Calculated properties

DFT-PBE run on ordered W₀.₅Mo₀.₅O₃ (Fm3̄m, cubic), -2.4% biaxial strain parallel to (001) finished: cell volume per atom = 13.4 Å³/atom
DFT (LDA) run on CoBr2, sheet, on the lattice of CoCl2 finished: net magnetic moment μ = 0.34 Bohr magnetons per atom